Within RPBE//rev-vdW-DF2, the reaction SiH2Cl2* → SiHCl2* + H* on Si-terminated CoSi2(111) precovered with 1.8 PF3 per nm² (1.12 nm² cell) (remark: not checked against measurements) is found to have a reaction energy (each species adsorbed separately) of -0.59 eV.

O_Sb at the Sb core of the 90° Shockley partial dislocation in GaSb (gallium antimonide) (space group F4̄3m) (Burgers vector 1/6⟨112⟩, line along ⟨110⟩, glide plane (111), core structure: glide set, with the double-period reconstruction, one defect per 17.3 Å of line) was studied in r²SCAN, where its distance from O to its nearest atom (in the bulk, charge -1) equals 1.96 Å and its Löwdin charge of O (in the bulk, charge -1) equals -0.68 e.

Within HSE, the N_O-V_O associate in MgO (magnesia) (space group Fm3̄m) (charge 0, spin 1/2, about C2v symmetry, nucleus: Mg with 1 N at 2.04 Å and 4 O at 2.04 to 2.13 Å, 3.14 Å from the atom with the most spin, mean of 2 alike) (remark: the isotropic part lacks core polarization) is found to have an isotropic ²⁵Mg hyperfine coupling a of -2.19 MHz and an axial ²⁵Mg hyperfine coupling b (A∥ = a + 2b) of -1.06 MHz.

Within r²SCAN, interfacial Bi in the Cu(111)/Ta-TaN(0001) coincidence interface (Ta-terminated TaN, WC structure type) (most stable interstitial site that displaces no host atom, one solute atom per 0.66 nm², matched at 4:3 surface cells, rotated by 30°, TaN strained by -0.6% and -0.6%) (remark: not checked against measurements; an idealized interface, with no sites tried inside the TaN) is found to have a segregation energy from a substitutional site in bulk Cu (negative if bound) of 1.33 eV.

Within HSE, an N vacancy near the interface of Al2O3 on Al0.25Ga0.75N(0001) (1.5 Å into the Al0.25Ga0.75N from interface 1, the Ga face, (0001), of Al0.25Ga0.75N against Al2O3, at a site bonded to 1 Al + 3 Ga) (remark: one site in one model; the defect moves or rebonds away from this site; a lower state of another sort isn't counted; not converged with the cell's size; this method missed its lab check) is found to have an effective correlation energy U (charge +2) of -0.10 eV.

The band of the C-C stretch of CH bonded to two C and Pt (mixed with the bend of CH bonded to two C and Pt; C-C stretch of CH3 bonded to C; the 3rd highest in wavenumber of 3 such; one mode per cell) at the reacting site after the step Pt(MeCp)Me3 → Pt(MeCp)Me2* + Me* on Ru(0001), with a quarter layer of O in hcp hollows (2×2) (1.0 nm² cell) was studied in r2SCAN+rVV10 (remark: not checked against measurements; the product may have lower forms), where its infrared intensity (per cell, field normal to the surface) equals 1.1 km/mol.

The N_O-N_O associate in HfO₂ (hafnia) (space group Pca2₁) (charge -1, spin 1/2, on the O site with 3 Hf at a mean 2.10 Å and the O site with 4 Hf at a mean 2.18 Å, about C1 symmetry, nucleus: Hf with 2 N at 2.10 to 2.15 Å and 5 O at 2.12 to 2.21 Å, 2.1 Å from the atom with the most spin) was studied in r2SCAN on HSE06 geometries (remark: this charge is never the stable one; the electron may be partly the host's own; the isotropic part lacks core polarization), where its isotropic ¹⁷⁷Hf hyperfine coupling a equals -32.3 MHz and its axial ¹⁷⁷Hf hyperfine coupling b (A∥ = a + 2b) equals -0.44 MHz.

Within DD-PBE0 on HSE06 geometries, the N_O-Ti_Zr associate in m-zirconium dioxide (charge 0, spin 1/2, on the O site with 3 Zr at a mean 2.09 Å, about C1 symmetry, nucleus: Zr with 6 O at 2.05 to 2.25 Å and 1 N at 2.18 Å, 2.18 Å from the atom with the most spin) (remark: not checked against measurements; this charge is never the stable one) is found to have a quadrupole coupling eQVzz/h of ⁹¹Zr of -26.5 MHz.

Within HSE06 on r2SCAN geometries, an O atom (bonded to 2 Ga and 1 Zn; 3.78 Å from the defect) at an O vacancy (charge +2; the missing O was bonded to 1 In and 3 Zn; nearest metals Zn at 2.0 Å, Zn at 2.0 Å, In at 2.4 Å, Zn at 2.5 Å and Zn at 2.9 Å) in amorphous indium gallium zinc oxide with an atomic ratio of In:Ga:Zn = 1:3:6 (remark: such values missed their lab check; a learned potential made the glass) is found to have a quadrupole coupling C_Q of ¹⁷O of 4.98 MHz.

An In atom (bonded to 6 O; 3.64 Å from the defect) at an O vacancy (charge +2; the missing O was bonded to 2 Ga and 1 Zn; nearest metals Zn at 2.0 Å, Ga at 2.4 Å, Ga at 3.0 Å, Zn at 3.5 Å and In at 3.6 Å) in amorphous In-Ga-Zn oxide (In:Ga:Zn = 1:4:1) was studied in HSE06 on r2SCAN geometries (remark: such values missed their lab check, which had only other elements; a learned potential made the glass), where its quadrupole coupling C_Q of ¹¹⁵In equals -131 MHz.

Within harmonic transition-state theory on r2SCAN+rVV10//rev-vdW-DF2, the reaction Ti(CH3)Cl3* + SiI3* → Ti(CH3)Cl2* + SiClI3* on Si/Ti-terminated Ti5Si3(0001) (remark: the same calculation in rev-vdW-DF2 missed its lab check on barriers; run without spin, with rev-vdW-DF2's change with spin added; the program warned about an electronic state; an adsorbed state has a lower form, perhaps behind a barrier; a pose with a barely broken bond is lower; only an estimate, as no saddle converged) is found to have a log10 of the backward rate constant in s⁻¹ (300 °C, per site at unit coverages) of 10.6.

The etch step (*Ge)(*GeF)GeF2 + HCl(g) → (*Ge)GeClF2 + *GeHF (HCl breaking the Ge-Ge chain bond; once the site has reacted with 1 F2) on Ge(110), with one F on each top Ge atom (1.36 nm² cell) was studied in r2SCAN+rVV10 (remark: not checked against measurements), where its adsorption energy before reaction (negative if bound) equals -0.40 eV, its reaction energy (from the separated reactants to the product) equals -0.38 eV and its reaction energy (from the separated reactants to the product, at the best site found) equals -0.47 eV.